Simulation summary

- bare W(110), tris(tert-butoxy)(hydroxy)silane adsorbed on a full inhibitor layer of (dimethylamino)trimethylsilane (bound by SiMe3(NMe2) → SiC5H14N* + ½ H2; 2.0 per nm²), less one molecule per cell,, 1.48 nm² cell: transition-state theory on rev-vdW-DF2//r2SCAN+rVV10 (remark: not checked against measurements; with estimated vibrations) Arrhenius parameter Ea of molecular desorption at 250 °C 1.14 eV, log10 of the molecular desorption rate constant in s⁻¹ at 150 °C 6.0, log10 of the molecular desorption rate constant in s⁻¹ at 250 °C 8.7, log10 of the molecular desorption rate constant in s⁻¹ at 350 °C 10.4
- bare Ru(0001), tricarbonyl(trimethylenemethane)ruthenium adsorbed on a full inhibitor layer of 1,2-ethanedithiol (bound by ethanedithiol → C2H5S2* + ½ H2; 3.2 per nm²), less one molecule per cell,, 1.57 nm² cell: transition-state theory on optB88-vdW//r2SCAN+rVV10 (remark: not checked against measurements; the inhibitors move aside, over an unknown barrier; with estimated vibrations) Arrhenius parameter Ea of molecular desorption at 250 °C 2.44 eV, log10 of the molecular desorption rate constant in s⁻¹ at 150 °C -11.0, log10 of the molecular desorption rate constant in s⁻¹ at 250 °C -5.4, log10 of the molecular desorption rate constant in s⁻¹ at 350 °C -1.6
- amorphous SiO2 with 4.1 OH per nm², bis(ethylcyclopentadienyl)ruthenium adsorbed on a full inhibitor layer of phenylphosphonic acid (bound by PhPO3H2 + OH* → PC6H6O3* + H2O; 3.4 per nm²), less one molecule per cell,, 1.45 nm² cell: transition-state theory on ωB97M-V//r2SCAN+rVV10 (remark: not checked against measurements; one patch of a glass that a learned potential made; the slab has a lower form; with estimated vibrations) Arrhenius parameter Ea of molecular desorption at 250 °C 0.77 eV, log10 of the molecular desorption rate constant in s⁻¹ at 150 °C 9.1, log10 of the molecular desorption rate constant in s⁻¹ at 250 °C 10.9, log10 of the molecular desorption rate constant in s⁻¹ at 350 °C 12.0
- bare TiN(100), bis(ethylcyclopentadienyl)ruthenium adsorbed on a full inhibitor layer of 2,2,6,6-tetramethyl-3,5-heptanedione (enol) (bound by Hthd → C11H19O2* + ½ H2; 1.7 per nm²), less one molecule per cell,, 1.78 nm² cell: transition-state theory on optB88-vdW//r2SCAN+rVV10 (remark: not checked against measurements; with estimated vibrations) Arrhenius parameter Ea of molecular desorption at 250 °C 1.45 eV, log10 of the molecular desorption rate constant in s⁻¹ at 150 °C 1.0, log10 of the molecular desorption rate constant in s⁻¹ at 250 °C 4.3, log10 of the molecular desorption rate constant in s⁻¹ at 350 °C 6.5
- aminated (001) facet of monoclinic HfO2 with bridge sites occupied by NH2 at 3.8 groups/nm² and OH at 3.8 groups/nm², MoF6 adsorbed, A = 1.06 nm² per cell: transition-state theory on ωB97M-V//r2SCAN+rVV10 (remark: not checked against measurements; includes a surface proton's move; the slab has a lower form) Arrhenius parameter Ea of molecular desorption at 250 °C 1.39 eV, log10 of the molecular desorption rate constant in s⁻¹ at 150 °C 1.2, log10 of the molecular desorption rate constant in s⁻¹ at 250 °C 4.4, log10 of the molecular desorption rate constant in s⁻¹ at 350 °C 6.5, log10 of the molecular desorption rate constant in s⁻¹ at 450 °C 8.0
- disordered RuO2 on Ru(0001) with an OH density of 3.8 nm⁻² (ruthenium native-oxide model), bis(ethylcyclopentadienyl)ruthenium adsorbed on a full inhibitor layer of bis(dimethylamino)dimethylsilane (bound by SiMe2(NMe2)2 + H* → SiC4H12N* + C2H7N; 1.9 per nm²), less one molecule per cell,, A = 1.57 nm² per cell: transition-state theory on optB88-vdW//r2SCAN+rVV10 (remark: not checked against measurements; its electronic state is in doubt; one patch of a glass that a learned potential made; with estimated vibrations) Arrhenius parameter Ea of molecular desorption at 250 °C 1.07 eV, log10 of the molecular desorption rate constant in s⁻¹ at 150 °C 5.4, log10 of the molecular desorption rate constant in s⁻¹ at 250 °C 7.9, log10 of the molecular desorption rate constant in s⁻¹ at 350 °C 9.6
- a-Al2O3 (7.2 OH/nm²), MoO2Cl2 adsorbed on a full inhibitor layer of pinacolborane (bound by HBpin + H* → BC6H12O2* + H2; 2.7 per nm²), A = 1.11 nm² per cell: transition-state theory on r2SCAN+rVV10 (remark: not checked against measurements; one patch of a glass that a learned potential made; the slab has a lower form; with estimated vibrations) Arrhenius parameter Ea of molecular desorption at 400 °C 0.46 eV, log10 of the pre-exponential factor for molecular desorption in s⁻¹ at 400 °C 16.4, log10 of the molecular desorption rate constant in s⁻¹ at 250 °C 12.0, log10 of the molecular desorption rate constant in s⁻¹ at 400 °C 13.0
- Cu (111), bare, bis(cyclopentadienyl)nickel adsorbed on a full inhibitor layer of aniline (bound by aniline → C6H6N* + ½ H2; 5.4 per nm²), less one molecule per cell,, A = 1.48 nm² per cell: transition-state theory on r2SCAN+rVV10 (remark: not checked against measurements; with estimated vibrations) Arrhenius parameter Ea of molecular desorption at 250 °C 0.45 eV, log10 of the pre-exponential factor for molecular desorption in s⁻¹ at 250 °C 16.7, log10 of the molecular desorption rate constant in s⁻¹ at 150 °C 11.3, log10 of the molecular desorption rate constant in s⁻¹ at 250 °C 12.4, log10 of the molecular desorption rate constant in s⁻¹ at 350 °C 13.1
- Mo (110), bare, (tert-butylimido)tris(dimethylamido)tantalum adsorbed on a full inhibitor layer of aniline (bound by aniline → C6H6N* + ½ H2; 2.6 per nm²), less one molecule per cell,, A = 1.54 nm² per cell: transition-state theory on optB88-vdW//r2SCAN+rVV10 (remark: not checked against measurements; its electronic state is in doubt; with estimated vibrations) Arrhenius parameter Ea of molecular desorption at 250 °C 1.13 eV, log10 of the molecular desorption rate constant in s⁻¹ at 150 °C 6.3, log10 of the molecular desorption rate constant in s⁻¹ at 250 °C 8.9, log10 of the molecular desorption rate constant in s⁻¹ at 350 °C 10.7
- a-Si3N4 slab terminated by NH2 (4.3 nm⁻²) and NH (4.3 nm⁻²), H2O adsorbed on a full inhibitor layer of 1,2,4-triazole (bound by triazole + NH2* → C2H2N3* + NH3; 3.4 per nm²), A = 1.16 nm² per cell: transition-state theory on r2SCAN+rVV10 (remark: this method missed its lab check on layers' densities and losses; one patch of a glass that a learned potential made; the slab has a lower form) Arrhenius parameter Ea of molecular desorption at 250 °C 0.70 eV, log10 of the pre-exponential factor for molecular desorption in s⁻¹ at 250 °C 16.6, log10 of the molecular desorption rate constant in s⁻¹ at 150 °C 8.2, log10 of the molecular desorption rate constant in s⁻¹ at 250 °C 9.8, log10 of the molecular desorption rate constant in s⁻¹ at 350 °C 10.9, log10 of the molecular desorption rate constant in s⁻¹ at 450 °C 11.7